Simulation summary

hydroxylated monoclinic HfO$_2$ (-111) facet with 2.3 terminal OH and 2.3 μ-OH groups per nm², surface Hf atom (bonded to 6 O, and to I of the adsorbate; 1.5 Å below the adsorbate-free surface's top heavy atom) beside the adsorbed product of the step O-HfI3* + H2O → O-HfI2(OH)* + HI (earlier: HfI4 binds at O-H and loses I as HI), coverage 0.76 per nm²; PBEsol ΔSCF on r2SCAN+rVV10 geometries (remark: its lab check passed, but had no case like this; its calibration, in a metal, may not carry over; the product may have lower forms; less sure for a transition metal in a compound); core-level Hf 4f7/2 binding energy (from the vacuum level of the adsorbate-free surface, calibrated to one measured line) 21.21 eV